V2TiMoS8 (Pmm2); r2SCAN+D3(BJ); formation energy: -1.14 eV/atom
HfTiPd2Ge4 (P4mm); MACE-MPA-0 (machine-learned potential); formation energy: -0.51 eV/atom
Cd2Hf3O8 (C2/m); GGA-PBEsol; formation energy: -2.79 eV/atom
IrFe5 (C2/m); PET-OMat-S (machine-learned potential); formation energy: 0.04 eV/atom